Computed values

[RPBE] β1-ZnNi, (110)-oriented surface, t_film = 5.7 Å: work function = 4.37 eV